[HSE06] Al2 Cs4 Hg3 In2 Te12 Zn1 (C2, No. 5): computed band-gap energy = 1.6 eV
[r²SCAN] Lu1 Pt1 Sn1 (F-43m, No. 216), (110) facet: surface energy γ = 1.3 J/m^2
[strained cells' stresses (r2SCAN+rVV10)] Al1 Au1 Te2 (Ibam, No. 72), temperature: 900, bands: hse06, carriers: electrons, doping: 19: AMSET input longitudinal modulus = 44 GPa
[r2SCAN+U] Cs4Cu2HgO4 (C2/m): volume = 26 Å^3/atom